the elementary step HI_ad → H_ad + I_ad on the Mo(110) surface in the presence of 2.7 coadsorbed CH$_{2}$CHCH$_{2}$ per nm² (1.12 nm² surface supercell) was studied in harmonic transition-state theory on r²SCAN+rVV10//rev-vdW-DF2 (remark: the same calculation in rev-vdW-DF2 missed its lab check on clean surfaces' barriers), where its log10 of the forward rate constant in s⁻¹ at 200 °C equals 9.3, its log10 of the forward rate constant in s⁻¹ at 300 °C equals 10.0, its log10 of the forward rate constant in s⁻¹ at 400 °C equals 10.4 and its log10 of the backward rate constant in site⁻¹ s⁻¹ at 300 °C and unit coverages equals -12.7. Within harmonic transition-state theory on RPBE//rev-vdW-DF2, the reaction CHC(O)CHCC* → CCCHC(C)O* + H* on Rh(100) is found to have a log10 of the forward rate constant in s⁻¹ at 200 °C of 9.7, a log10 of the forward rate constant in s⁻¹ at 300 °C of 10.5, a log10 of the forward rate constant in s⁻¹ at 400 °C of 11.1 and a log10 of the backward rate constant in site⁻¹ s⁻¹ at 300 °C and unit coverages of 6.9.